Computed values

Ca$_2$BiNbO$_6$ (C2/m); WC (remark: doubtful: it includes the strain energy of another functional's geometry); ΔE$_f$: -2.53 eV atom⁻¹
CaHfNb$_2$O$_8$ (I-4m2); rSCAN; ΔE$_f$: -3.19 eV atom⁻¹
V$_2$Pt$_2$Se$_5$Te$_3$ (P3m1); rVV10; ΔE$_f$: -0.35 eV atom⁻¹
cubic antiperovskite Sr$_3$SiO; vdW-DF-C09; ΔE$_f$: -1.60 eV atom⁻¹
Pb$_3$Hg$_2$ZnTe$_6$ (Cm); DFT-PBEsol; ΔE$_f$: -0.18 eV atom⁻¹
SrCaPt$_2$O$_6$ (C2/m); DFT (r2SCAN); ΔE$_f$: -1.75 eV atom⁻¹
TiPt$_3$Zn$_2$ (P4/mmm); RPA@r²SCAN (remark: doubtful: it includes the strain energy of another functional's geometry); ΔE$_f$: -0.76 eV atom⁻¹
AgCuHgZrS4 (I-4); WC (remark: doubtful: it includes the strain energy of another functional's geometry); ΔE$_f$: -0.65 eV atom⁻¹
Hf$_6$MnAsP (P-6), in the ferromagnetic phase; DFT (r2SCAN) (remark: doubtful: it includes the strain energy of another functional's geometry); ΔE$_f$: -0.65 eV atom⁻¹
Pb2Hg4SSe5 (P3m1); DFT (r2SCAN); ΔE$_f$: -0.29 eV atom⁻¹
InSbSe$_4$ (P-1); HSE06+D3(BJ) (remark: doubtful: it includes the strain energy of another functional's geometry); ΔE$_f$: -0.24 eV atom⁻¹
Ta$_4$C$_5$ (I4/m); SOGGA (remark: doubtful: it includes the strain energy of another functional's geometry); ΔE$_f$: -0.12 eV atom⁻¹
CdAl$_4$P$_4$Te (R3m); SCAN (remark: doubtful: it includes the strain energy of another functional's geometry); ΔE$_f$: -0.60 eV atom⁻¹
TaMo$_3$S$_7$Te (P3m1); r²SCAN+D3(BJ); ΔE$_f$: -0.98 eV atom⁻¹
MoTi2S4Se2 (P-3m1); rev-vdW-DF2; ΔE$_f$: -1.11 eV atom⁻¹
SbGaCl$_6$ (R-3); optB88-vdW (remark: doubtful: it includes the strain energy of another functional's geometry); ΔE$_f$: -1.10 eV atom⁻¹
TiZrN$_2$ (P-6m2); PBEsol+SOC (remark: doubtful: it includes the strain energy of another functional's geometry); ΔE$_f$: -1.79 eV atom⁻¹
TaVNi$_8$ (Pmmm); SevenNet-l3i5 (machine-learned potential); ΔE$_f$: -0.14 eV atom⁻¹
Ta$_2$Co$_3$Cu (R-3m); PET-OMat-S (machine-learned potential); ΔE$_f$: -0.12 eV atom⁻¹
Hf$_2$VSe$_4$Te$_2$ (Cm); rev-vdW-DF2; ΔE$_f$: -0.94 eV atom⁻¹
MgCdBeZnS4 (I-4); DFT (r2SCAN); ΔE$_f$: -1.12 eV atom⁻¹
C$_4$H$_7$N$_3$Te$_2$ (P2$_1$/c); rMS-RPBEl (remark: doubtful: it includes the strain energy of another functional's geometry); ΔE$_f$: 0.12 eV atom⁻¹
trimanganese carbide (Mn$_3$C) (Pnma); BEEF-vdW (remark: doubtful: it includes the strain energy of another functional's geometry); ΔE$_f$: -0.09 eV atom⁻¹; vs experiment: formation enthalpy = -3.6 kcal/mol (298 K)
Ca$_2$Ir$_3$Pb (R-3m); hybrid DFT (HSE06) (remark: doubtful: it includes the strain energy of another functional's geometry); ΔE$_f$: -0.31 eV atom⁻¹